- diamond cubic Si (space group Fd-3m), N on Si's site next to Se on Si's site, charge 0, spin 1/2, about C3v symmetry, nucleus: Si with 4 Si at 2.35 to 2.37 Å, 3.75 Å from the atom with the most spin, mean of 6 alike: PBEsol on HSE06 geometries (remark: the cell is far too small for this state; sensitive to the k-mesh; the isotropic part lacks core polarization) isotropic part of the ²⁹Si hyperfine tensor -12.1 MHz, ²⁹Si dipolar hyperfine coupling T (A∥ = a_iso + 2T) -0.51 MHz
- 4H-SiC, chlorine substitutional on carbon complexed with a vanadium substitutional on silicon, 4H polytype, charge +2, spin 1, on the quasi-cubic site of C and the quasi-cubic site of Si, about C3v symmetry, nucleus: Si with 4 C at 1.89 to 1.96 Å, 4.37 Å from the atom with the most spin: DD-PBE0 on HSE06 geometries (remark: the isotropic part lacks core polarization) isotropic part of the ²⁹Si hyperfine tensor 2.12 MHz, ²⁹Si dipolar hyperfine coupling T (A∥ = a_iso + 2T) 0.25 MHz
- beta-Si3N4 (space group P63/m), C on Si's site next to Hf on Si's site, charge +1, spin 1/2, about C1 symmetry, nucleus: Si with 4 N at 1.73 to 1.74 Å, 1.73 Å from the atom with the most spin: HSE06 (remark: the isotropic part lacks core polarization) isotropic part of the ²⁹Si hyperfine tensor 29.6 MHz, ²⁹Si dipolar hyperfine coupling T (A∥ = a_iso + 2T) 0.66 MHz
- quartz (SiO2) (space group P3_221), sulfur–oxygen defect pair (S_{O}–O_{i}), charge +1, spin 1/2, about C1 symmetry, nucleus: Si with 3 O at 1.57 to 1.59 Å and 1 S at 2.17 Å, 2.17 Å from the atom with the most spin: r²SCAN on HSE06 geometries (remark: the isotropic part lacks core polarization) isotropic part of the ²⁹Si hyperfine tensor 21.4 MHz, ²⁹Si dipolar hyperfine coupling T (A∥ = a_iso + 2T) 0.67 MHz
- c-In2O3, magnesium–silicon defect pair (MgIn–SiIn), charge +1, spin 1/2, on the In site with 6 O at a mean 2.18 Å and the In site with 6 O at a mean 2.19 Å, about C1 symmetry, nucleus: Si with 4 O at 1.66 to 1.70 Å, part of the defect, 2.81 Å from the atom with the most spin: PBEsol on HSE06 geometries (remark: a lower, rearranged state exists; the isotropic part lacks core polarization) isotropic part of the ²⁹Si hyperfine tensor 5.20 MHz, ²⁹Si dipolar hyperfine coupling T (A∥ = a_iso + 2T) -0.47 MHz
- hafnon (HfSiO4), boron–boron defect pair (BSi–BSi), charge -1, spin 1/2, about C1 symmetry, nucleus: Si with 4 O at 1.62 to 1.63 Å, 3.21 Å from the atom with the most spin: DD-PBE0 on HSE06 geometries (remark: this charge is never the stable one; the isotropic part lacks core polarization) isotropic part of the ²⁹Si hyperfine tensor 0.81 MHz, ²⁹Si dipolar hyperfine coupling T (A∥ = a_iso + 2T) -0.37 MHz
- sinoite (Si2N2O), fluorine–oxygen defect pair (FO–ON), charge +1, spin 1/2, about C1 symmetry, nucleus: Si with 2 N at 1.71 Å and 1 O at 1.86 Å, with the most spin: PBEsol on HSE06 geometries (remark: this charge is never the stable one; the isotropic part lacks core polarization) isotropic part of the ²⁹Si hyperfine tensor -1313 MHz, ²⁹Si dipolar hyperfine coupling T (A∥ = a_iso + 2T) -52.8 MHz
- zinc-blende SiGe, vanadium interstitial defect, an ordered alloy, charge 0, spin 1/2, about C3v symmetry, nucleus: Si with 4 Ge at 2.39 to 2.48 Å and 1 V at 2.43 Å, 2.43 Å from the atom with the most spin, mean of 3 alike: DD-PBE0 on HSE06 geometries (remark: the ground state is unsure; the isotropic part lacks core polarization) isotropic part of the ²⁹Si hyperfine tensor 38.2 MHz, ²⁹Si dipolar hyperfine coupling T (A∥ = a_iso + 2T) 0.79 MHz
- cubic diamond (C), silicon–vacancy pair (SiC–VC), charge -1, spin 1/2, about C2h symmetry, nucleus: Si with 6 C at 1.95 to 1.98 Å, part of the defect, 1.98 Å from the atom with the most spin: r²SCAN on HSE06 geometries (remark: the isotropic part lacks core polarization) isotropic part of the ²⁹Si hyperfine tensor 68.3 MHz, ²⁹Si dipolar hyperfine coupling T (A∥ = a_iso + 2T) -2.44 MHz
- θ-Al2O3, silicon–hydrogen defect pair (Si_{Al}–H_{i}), charge +1, spin 1/2, on the Al site with 4 O at a mean 1.77 Å, about C1 symmetry, nucleus: Si with 4 O at 1.66 to 1.70 Å, part of the defect, 1.92 Å from the atom with the most spin: HSE06 (remark: this charge is never the stable one; the isotropic part lacks core polarization) isotropic part of the ²⁹Si hyperfine tensor -24.4 MHz, ²⁹Si dipolar hyperfine coupling T (A∥ = a_iso + 2T) -10.3 MHz